DFT results

amorphous Al2O3 with a surface OH density of 7.2 nm⁻², surface Al atom (bonded to 5 O, and to N of the adsorbate; 1.9 Å below the adsorbate-free surface's top heavy atom) beside intact adsorbed imidazole, coverage 0.90 per nm²; HSE06 ΔSCF on r2SCAN+rVV10 geometries (remark: one small patch, and a learned potential made the glass; the surface is metastable, as it has a lower form; its calibration, in a metal, may not carry over); Al 2p3/2 XPS binding energy referred to the vacuum level of the surface before adsorption and calibrated to a single measured peak: 79.63 eV